r²SCAN+D3(BJ) run on CdSn7O8 (Amm2), Bi_{Sn} center (site 5 of 5), 14.3% Bi finished: calculated electronic gap between occupied and empty levels = 0.000 eV
LAK run on GaAl3As2Sb2 (R3m), neutral Ga-on-Sb antisite (next to 3 Al and 1 Ga), 32-atom cell finished: calculated electronic gap between occupied and empty levels = 0.000 eV
HSE03 run on Nb3Ni5Sb5 (P1), Mn_{Nb} center (site 1 of 2), 1 in 6 (remark: doubtful: the moment doesn't fit the electron count, so bands are partly filled on this k-mesh) finished: calculated electronic gap between occupied and empty levels = 0.000 eV, net spin magnetization integrated over the cell = 3.5 μ_B, maximum local spin moment = 4.186 μ_B
DD-r²SCANH run on HPN2 (P212121), neutral V_{N} center (3-fold site), 32-atom cell finished: calculated electronic gap between occupied and empty levels = 3.768 eV, net spin magnetization integrated over the cell = 1 μ_B, maximum local spin moment = 0.272 μ_B